Relaxed structures from a DFT study of interstitial H at the Ga core of the 90° Shockley partial in GaSb (F-43m)

They can include metastable forms and reference structures, such as a clean host or a free molecule. Learned potentials proposed many of the starting structures, and made any amorphous part.

The defect in the dipole's cell (Ga288HSb288, charge -1), relaxed in r2SCAN:
577
Lattice="21.2393 -21.3152 0.0118 23.7565 21.3152 -0.032 0 0 17.3492" pbc="T T T"
Sb 22.122 -18.207 0.012
Ga 24.599 -17.311 0.009
Sb 24.491 -14.654 0.008
Sb 16.976 -14.636 0.009
Ga 19.49 -13.755 0.018
Ga 26.958 -13.721 0.001
Sb 11.884 -11.092 0.018
Sb 19.451 -11.097 0.02
Sb 26.921 -11.079 0.001
Ga 21.959 -10.209 0.012
Sb 29.426 -7.566 -0.003
Sb 21.989 -7.55 0.016
Ga 24.496 -6.659 0.009
Ga 31.916 -6.7 0.017
Ga 9.309 -6.617 0.009
Ga 16.991 -6.641 0.007
Sb 9.221 -3.953 0.004
Sb 17.108 -3.983 0.026
Sb 24.626 -3.998 0.018
Sb 31.964 -4.05 0.017
Ga 4.141 -3.105 0.015
Ga 19.658 -3.112 0.012
Ga 27.131 -3.098 0.003
Sb 20.008 -0.462 0
Ga 1.228 0.449 0.034
Sb 22.853 3.102 -0.002
Sb 38.352 3.065 0.005
Sb 15.516 3.223 -0.007
Ga 17.993 4.047 -0.003
Ga 25.375 4.01 -0.002
Ga 40.848 4.021 -0.011
Sb 33.099 6.607 0.023
Sb 18.064 6.682 0.004
Sb 25.498 6.667 -0.001
Ga 28.02 7.549 0.002
Ga 35.63 7.529 -0.007
Ga 20.547 7.562 -0.003
Sb 13.122 10.188 -0.015
Sb 20.571 10.209 0.002
Sb 28.062 10.212 -0.002
Ga 15.607 11.047 0.026
Ga 23.056 11.107 -0.008
Ga 30.58 11.1 0.01
Sb 23.019 13.763 -0.01
Sb 30.558 13.769 -0.008
Ga 18.051 14.575 -0.015
Ga 25.51 14.656 -0.013
Sb 25.402 17.313 -0.02
Ga 20.399 18.184 -0.018
Sb 3.769 -0.449 0.095
Ga 8.604 0.422 0.069
Ga 33.074 3.914 0.07
Sb 15.581 13.683 0.068
Ga 34.464 -3.26 0.188
Ga 14.96 0.652 0.309
Sb 34.984 -0.681 0.694
Ga 12.671 0.65 1.321
Sb 37.622 -0.653 1.919
Sb 13.235 -3.859 1.989
Sb 11.883 3.143 2.015
Sb 30.627 -11.101 2.144
Ga 13.182 -6.546 2.092
Sb 31.105 -0.496 2.124
Ga 26.276 0.459 2.096
Ga 42.511 0.474 2.139
Ga 7.036 4.049 2.116
Ga 14.293 4.137 2.13
Ga 9.418 7.586 2.096
Sb 21.645 17.288 2.148
Ga 24.112 18.194 2.144
Sb 18.39 -18.191 2.178
Ga 20.882 -17.294 2.183
Sb 20.756 -14.643 2.182
Sb 28.192 -14.626 2.151
Ga 15.661 -13.789 2.179
Ga 23.249 -13.757 2.175
Sb 15.653 -11.102 2.17
Sb 23.204 -11.102 2.177
Ga 33.123 -10.283 2.16
Ga 10.625 -10.157 2.192
Ga 18.18 -10.206 2.186
Ga 25.693 -10.206 2.175
Sb 33.111 -7.658 2.166
Sb 25.717 -7.554 2.176
Sb 10.638 -7.461 2.176
Sb 18.213 -7.535 2.195
Ga 20.741 -6.657 2.184
Ga 28.21 -6.675 2.165
Sb 5.456 -3.968 2.188
Sb 20.866 -3.994 2.198
Sb 28.308 -4.018 2.172
Ga 38.002 -3.268 2.167
Ga 30.799 -3.154 2.192
Ga 15.87 -3.055 2.178
Ga 23.392 -3.096 2.176
Ga 7.97 -3.026 2.22
Sb 16.412 -0.434 2.235
Sb 23.727 -0.445 2.154
Ga 18.904 0.439 2.205
Ga 5.086 0.453 2.244
Sb 4.598 3.097 2.166
Sb 19.146 3.098 2.171
Sb 26.635 3.106 2.154
Ga 36.936 3.864 2.167
Ga 21.641 3.997 2.17
Ga 29.205 3.969 2.161
Sb 29.295 6.644 2.162
Sb 36.887 6.573 2.155
Sb 14.351 6.75 2.166
Sb 21.76 6.654 2.167
Ga 31.84 7.508 2.205
Ga 16.844 7.556 2.173
Ga 24.257 7.561 2.167
Sb 16.852 10.19 2.188
Sb 24.301 10.221 2.165
Sb 31.869 10.203 2.177
Ga 19.326 11.086 2.17
Ga 26.806 11.116 2.163
Sb 19.286 13.732 2.169
Sb 26.785 13.779 2.158
Ga 21.759 14.635 2.159
Ga 29.295 14.683 2.163
Sb 23.77 20.852 2.156
Ga 35.586 -6.814 2.277
Sb 34.289 3.012 2.292
Sb 35.56 -4.183 2.376
Sb 7.676 -0.362 2.407
Ga 33.55 0.447 2.611
Sb 12.675 -0.385 3.86
Ga 12.092 -2.982 4.217
Sb 41.226 -0.463 4.244
Ga 29.871 0.449 4.244
Ga 38.653 0.454 4.201
Ga 10.679 4.097 4.215
Sb 10.658 6.728 4.247
Sb 22.132 -18.206 4.349
Ga 24.609 -17.307 4.349
Sb 24.485 -14.659 4.343
Sb 16.973 -14.649 4.342
Ga 19.485 -13.756 4.346
Ga 26.963 -13.771 4.335
Sb 26.91 -11.126 4.337
Ga 29.39 -10.255 4.32
Ga 14.397 -10.151 4.33
Ga 21.956 -10.212 4.344
Sb 21.986 -7.554 4.349
Sb 29.382 -7.623 4.332
Sb 14.413 -7.46 4.306
Ga 31.88 -6.847 4.335
Ga 24.488 -6.657 4.34
Sb 31.885 -4.231 4.333
Sb 24.604 -4 4.343
Ga 4.105 -3.119 4.34
Ga 27.108 -3.108 4.333
Sb 3.756 -0.459 4.346
Sb 27.384 -0.453 4.305
Ga 1.249 0.457 4.325
Sb 15.438 3.095 4.276
Sb 22.866 3.102 4.335
Sb 38.321 3.098 4.32
Sb 8.21 3.223 4.319
Ga 17.922 3.979 4.336
Ga 25.39 4.005 4.325
Ga 40.845 4.008 4.306
Sb 18.034 6.634 4.34
Sb 25.513 6.67 4.328
Ga 20.521 7.53 4.334
Ga 35.63 7.513 4.335
Ga 13.127 7.599 4.33
Ga 28.035 7.562 4.326
Sb 13.116 10.222 4.338
Sb 20.557 10.183 4.332
Sb 28.086 10.235 4.326
Ga 23.041 11.091 4.333
Ga 30.61 11.146 4.335
Sb 23.007 13.748 4.328
Sb 30.62 13.834 4.324
Ga 18.051 14.597 4.347
Ga 25.497 14.641 4.323
Sb 25.377 17.296 4.312
Ga 20.406 18.201 4.313
Sb 11.884 -11.103 4.353
Sb 19.447 -11.095 4.351
Ga 16.964 -6.603 4.365
Ga 9.39 -6.498 4.354
Sb 39.214 -4.071 4.361
Sb 17.039 -3.932 4.413
Sb 9.413 -3.788 4.352
Ga 19.616 -3.092 4.367
Sb 19.986 -0.442 4.43
Ga 15.161 0.419 4.39
Ga 22.534 0.449 4.363
Sb 30.434 3.065 4.358
Sb 33.093 6.596 4.406
Ga 15.617 11.031 4.365
Sb 15.601 13.658 4.407
Ga 34.293 -3.287 4.543
Ga 33.056 3.9 4.467
Ga 8.794 0.654 4.681
Sb 33.804 -0.693 5.066
Ga 11.076 0.636 5.688
Sb 31.153 -0.667 6.263
Sb 37.665 -0.502 6.434
Ga 42.492 0.457 6.418
Sb 11.823 3.13 6.365
Ga 9.431 7.569 6.437
Sb 18.362 -18.204 6.512
Ga 20.862 -17.309 6.515
Sb 20.743 -14.654 6.516
Sb 28.191 -14.618 6.519
Ga 23.239 -13.769 6.514
Ga 15.708 -13.738 6.509
Sb 15.677 -11.069 6.494
Sb 23.192 -11.113 6.514
Sb 30.632 -11.108 6.486
Ga 33.116 -10.252 6.519
Ga 10.623 -10.165 6.522
Ga 18.195 -10.177 6.517
Ga 25.681 -10.221 6.502
Sb 25.698 -7.572 6.508
Sb 33.108 -7.625 6.53
Sb 10.634 -7.472 6.519
Sb 18.219 -7.515 6.528
Ga 28.19 -6.712 6.502
Ga 20.745 -6.648 6.513
Ga 13.171 -6.547 6.499
Sb 28.257 -4.068 6.504
Sb 5.41 -4.007 6.497
Sb 20.857 -3.991 6.534
Sb 13.223 -3.858 6.474
Ga 30.744 -3.268 6.479
Ga 37.961 -3.167 6.51
Ga 7.9 -3.056 6.487
Ga 23.387 -3.103 6.513
Sb 23.752 -0.454 6.519
Ga 26.257 0.476 6.495
Sb 4.599 3.112 6.508
Sb 19.125 3.087 6.508
Sb 26.615 3.12 6.504
Ga 14.305 4.008 6.457
Ga 21.633 3.985 6.501
Ga 29.165 4.006 6.497
Ga 37.041 3.993 6.526
Ga 7.048 4.062 6.517
Sb 21.754 6.647 6.502
Sb 14.328 6.657 6.478
Sb 29.279 6.669 6.505
Sb 36.953 6.66 6.501
Ga 16.815 7.523 6.509
Ga 24.256 7.545 6.497
Ga 31.816 7.546 6.541
Sb 16.841 10.166 6.531
Sb 24.296 10.205 6.498
Sb 31.858 10.226 6.513
Ga 19.322 11.058 6.502
Ga 26.801 11.095 6.495
Sb 19.296 13.704 6.499
Sb 26.769 13.756 6.489
Ga 21.759 14.643 6.495
Ga 29.275 14.65 6.486
Sb 21.653 17.302 6.486
Ga 24.124 18.206 6.483
Sb 23.8 20.868 6.461
Ga 35.594 -6.803 6.58
Sb 35.567 -4.172 6.65
Sb 7.335 -0.436 6.605
Ga 4.858 0.45 6.552
Ga 18.674 0.444 6.597
Sb 34.521 3.064 6.636
Ga 15.848 -3.043 6.659
Sb 16.076 -0.363 6.733
Ga 35.238 0.492 6.945
Sb 11.073 -0.426 8.194
Ga 11.661 -3.039 8.515
Ga 30.134 0.451 8.545
Sb 14.456 -7.513 8.638
Sb 27.551 -0.457 8.597
Sb 41.385 -0.465 8.625
Ga 38.903 0.439 8.554
Sb 30.471 3.093 8.637
Ga 10.694 4.081 8.554
Sb 10.65 6.709 8.605
Ga 13.132 7.558 8.644
Sb 22.122 -18.208 8.686
Ga 24.599 -17.311 8.683
Sb 24.491 -14.654 8.682
Sb 16.976 -14.635 8.684
Ga 19.488 -13.75 8.686
Ga 26.958 -13.721 8.675
Sb 11.881 -11.095 8.695
Sb 19.448 -11.091 8.682
Sb 26.921 -11.079 8.675
Ga 14.407 -10.184 8.665
Ga 21.955 -10.203 8.681
Ga 29.413 -10.211 8.654
Sb 29.427 -7.566 8.671
Sb 21.983 -7.545 8.684
Ga 24.49 -6.657 8.679
Ga 31.917 -6.701 8.691
Ga 9.294 -6.63 8.685
Ga 16.976 -6.54 8.68
Sb 31.965 -4.051 8.691
Sb 39.206 -4.1 8.654
Sb 9.168 -3.968 8.67
Sb 24.617 -3.996 8.676
Ga 4.141 -3.104 8.686
Ga 19.553 -3.126 8.689
Ga 27.123 -3.098 8.668
Sb 20.016 -0.478 8.682
Ga 1.23 0.449 8.707
Ga 8.607 0.422 8.744
Ga 22.518 0.452 8.66
Sb 8.274 3.102 8.655
Sb 22.853 3.102 8.674
Sb 38.351 3.065 8.68
Sb 15.515 3.246 8.668
Ga 33.072 3.912 8.744
Ga 25.374 4.009 8.672
Ga 40.849 4.021 8.664
Ga 17.997 4.055 8.675
Sb 33.096 6.604 8.698
Sb 18.066 6.688 8.678
Sb 25.497 6.666 8.673
Ga 28.017 7.546 8.676
Ga 35.628 7.527 8.668
Ga 20.549 7.566 8.672
Sb 13.123 10.185 8.656
Sb 20.572 10.213 8.675
Sb 28.057 10.208 8.671
Ga 15.607 11.046 8.699
Ga 23.058 11.109 8.666
Ga 30.573 11.093 8.684
Sb 15.582 13.683 8.742
Sb 23.02 13.765 8.663
Sb 30.546 13.761 8.665
Ga 18.052 14.575 8.659
Ga 25.511 14.656 8.66
Sb 25.403 17.314 8.652
Ga 20.401 18.184 8.657
Sb 3.771 -0.448 8.769
Sb 16.98 -3.891 8.91
Ga 34.465 -3.26 8.863
Ga 14.968 0.684 8.999
Sb 34.984 -0.681 9.368
Ga 12.677 0.651 9.996
Sb 13.131 -3.923 10.61
Sb 37.622 -0.654 10.593
Sb 11.89 3.147 10.69
Sb 28.192 -14.625 10.825
Ga 23.249 -13.755 10.848
Sb 15.654 -11.103 10.843
Sb 23.202 -11.1 10.846
Sb 30.627 -11.101 10.818
Ga 33.125 -10.286 10.833
Ga 25.691 -10.204 10.847
Sb 33.112 -7.66 10.84
Sb 25.715 -7.552 10.846
Sb 18.212 -7.54 10.835
Ga 28.208 -6.674 10.837
Ga 13.137 -6.582 10.753
Sb 20.876 -3.992 10.835
Sb 28.303 -4.017 10.839
Ga 38.003 -3.268 10.842
Ga 23.396 -3.097 10.839
Sb 31.103 -0.496 10.798
Sb 23.73 -0.446 10.826
Ga 26.276 0.458 10.77
Ga 42.513 0.474 10.813
Sb 4.598 3.097 10.841
Sb 19.163 3.122 10.85
Sb 26.634 3.104 10.828
Ga 36.935 3.864 10.841
Ga 21.653 4.013 10.847
Ga 29.202 3.964 10.836
Ga 7.034 4.051 10.791
Ga 14.294 4.156 10.807
Sb 29.29 6.637 10.837
Sb 36.886 6.572 10.83
Sb 21.767 6.666 10.842
Sb 14.35 6.765 10.839
Ga 9.42 7.586 10.768
Ga 16.847 7.562 10.848
Ga 24.263 7.567 10.841
Sb 24.303 10.225 10.84
Ga 19.329 11.089 10.845
Ga 26.807 11.117 10.838
Sb 19.288 13.735 10.844
Sb 26.783 13.779 10.833
Ga 21.762 14.637 10.834
Ga 29.291 14.681 10.838
Sb 21.65 17.289 10.824
Ga 24.118 18.195 10.82
Sb 23.773 20.853 10.831
Sb 18.39 -18.191 10.852
Ga 20.881 -17.292 10.856
Sb 20.755 -14.641 10.851
Ga 15.659 -13.789 10.854
Ga 10.607 -10.179 10.867
Ga 18.181 -10.206 10.85
Sb 10.609 -7.493 10.853
Ga 20.737 -6.655 10.856
Sb 5.445 -3.97 10.864
Ga 30.796 -3.154 10.863
Ga 7.954 -3.032 10.902
Sb 16.458 -0.358 10.9
Ga 5.088 0.453 10.919
Ga 18.94 0.473 10.878
Ga 31.833 7.498 10.88
Sb 16.854 10.194 10.863
Sb 31.856 10.188 10.851
Ga 35.586 -6.815 10.951
Sb 34.288 3.011 10.966
Sb 35.56 -4.184 11.051
Sb 7.675 -0.365 11.081
Ga 33.548 0.446 11.285
Ga 15.55 -2.829 11.37
Sb 12.67 -0.364 12.535
H 14.689 -2.251 12.626
Ga 12.068 -2.977 12.847
Sb 41.227 -0.463 12.918
Ga 29.871 0.449 12.919
Ga 38.653 0.454 12.876
Ga 10.679 4.099 12.886
Sb 10.657 6.73 12.922
Sb 22.131 -18.204 13.023
Ga 24.608 -17.306 13.023
Sb 24.484 -14.658 13.017
Sb 16.973 -14.649 13.016
Ga 19.486 -13.759 13.018
Ga 26.962 -13.77 13.009
Sb 11.885 -11.105 13.026
Sb 19.448 -11.1 13.018
Sb 26.908 -11.123 13.01
Ga 29.389 -10.254 12.994
Ga 21.957 -10.215 13.017
Ga 14.399 -10.145 13
Sb 21.99 -7.557 13.015
Sb 29.38 -7.621 13.005
Sb 14.418 -7.454 12.966
Ga 31.879 -6.848 13.008
Ga 16.995 -6.65 13.027
Ga 24.491 -6.657 13.014
Ga 9.377 -6.501 13.028
Sb 31.881 -4.232 13.006
Sb 39.215 -4.07 13.036
Sb 24.61 -4 13.009
Sb 9.396 -3.796 13.03
Ga 4.111 -3.118 13.023
Ga 19.696 -3.108 13.034
Ga 27.112 -3.108 13.005
Sb 3.758 -0.458 13.022
Sb 27.384 -0.453 12.98
Ga 22.541 0.449 13.038
Ga 1.25 0.458 13
Ga 15.154 0.478 13.03
Sb 15.442 3.143 12.961
Sb 22.871 3.102 13.01
Sb 30.434 3.064 13.033
Sb 38.32 3.098 12.994
Sb 8.209 3.224 12.992
Ga 17.929 3.999 13.009
Ga 25.393 4.005 13.001
Ga 40.845 4.008 12.981
Sb 18.041 6.65 13.016
Sb 25.513 6.669 13.003
Ga 20.527 7.54 13.009
Ga 35.631 7.512 13.01
Ga 13.127 7.601 13.008
Ga 28.035 7.56 13.002
Sb 13.116 10.224 13.015
Sb 20.561 10.19 13.008
Sb 28.083 10.232 13.002
Ga 15.618 11.032 13.041
Ga 23.045 11.096 13.009
Ga 30.605 11.141 13.01
Sb 23.009 13.751 13.004
Sb 30.612 13.827 13.001
Ga 18.051 14.597 13.022
Ga 25.499 14.643 13
Sb 25.382 17.298 12.991
Ga 20.407 18.201 12.988
Sb 17.172 -4.004 13.102
Sb 20.002 -0.448 13.099
Ga 33.055 3.899 13.142
Sb 33.092 6.594 13.081
Sb 15.601 13.659 13.082
Ga 34.29 -3.287 13.216
Ga 8.785 0.654 13.359
Sb 33.803 -0.694 13.74
Ga 11.07 0.652 14.353
Sb 31.153 -0.668 14.938
Sb 11.823 3.14 15.04
Sb 13.239 -3.851 15.111
Sb 37.665 -0.502 15.108
Ga 42.493 0.458 15.093
Ga 14.303 4.023 15.141
Ga 9.431 7.57 15.112
Sb 23.8 20.869 15.136
Sb 18.362 -18.203 15.187
Ga 20.862 -17.308 15.19
Sb 20.742 -14.652 15.192
Sb 28.191 -14.616 15.193
Ga 23.239 -13.769 15.189
Ga 15.707 -13.738 15.184
Sb 15.676 -11.07 15.166
Sb 23.191 -11.113 15.189
Sb 30.631 -11.107 15.16
Ga 33.116 -10.251 15.196
Ga 10.626 -10.162 15.194
Ga 18.205 -10.209 15.196
Ga 25.681 -10.221 15.178
Sb 18.242 -7.555 15.194
Sb 25.698 -7.571 15.183
Sb 33.107 -7.625 15.205
Sb 10.639 -7.468 15.189
Ga 20.762 -6.663 15.188
Ga 28.19 -6.711 15.177
Ga 13.177 -6.539 15.156
Sb 28.254 -4.067 15.181
Sb 5.418 -4.007 15.184
Sb 20.915 -4.005 15.204
Ga 30.742 -3.269 15.154
Ga 37.96 -3.167 15.184
Ga 7.914 -3.061 15.17
Ga 23.429 -3.102 15.195
Ga 15.858 -3.037 15.215
Sb 23.759 -0.452 15.196
Ga 4.857 0.449 15.229
Ga 18.668 0.439 15.249
Ga 26.262 0.479 15.173
Sb 4.598 3.112 15.182
Sb 19.125 3.085 15.178
Sb 26.619 3.122 15.18
Ga 21.633 3.983 15.173
Ga 29.167 4.007 15.173
Ga 37.041 3.992 15.201
Ga 7.047 4.063 15.19
Sb 21.755 6.646 15.176
Sb 14.326 6.668 15.163
Sb 29.281 6.671 15.18
Sb 36.953 6.659 15.176
Ga 16.816 7.527 15.185
Ga 24.256 7.545 15.172
Ga 31.818 7.548 15.216
Sb 16.841 10.168 15.208
Sb 24.297 10.205 15.174
Sb 31.861 10.228 15.188
Ga 19.323 11.06 15.178
Ga 26.802 11.095 15.171
Sb 19.296 13.705 15.175
Sb 26.77 13.756 15.166
Ga 21.76 14.644 15.17
Ga 29.276 14.65 15.164
Sb 21.653 17.302 15.162
Ga 24.125 18.207 15.16
Ga 35.594 -6.803 15.255
Sb 35.565 -4.172 15.324
Sb 7.332 -0.441 15.282
Sb 34.521 3.064 15.311
Sb 16.07 -0.363 15.37
Ga 35.238 0.492 15.619
Sb 11.074 -0.417 16.861
Ga 11.732 -3.014 17.191
Ga 38.902 0.438 17.228
Ga 30.137 0.452 17.221
Ga 10.691 4.083 17.228
Ga 14.41 -10.186 17.339
Ga 29.412 -10.211 17.329
Sb 14.448 -7.509 17.307
Sb 39.204 -4.1 17.328
Sb 27.554 -0.456 17.274
Sb 41.385 -0.465 17.299
Ga 22.52 0.453 17.335
Sb 8.273 3.103 17.328
Sb 30.473 3.094 17.313
Sb 10.649 6.711 17.281
Ga 13.129 7.563 17.327
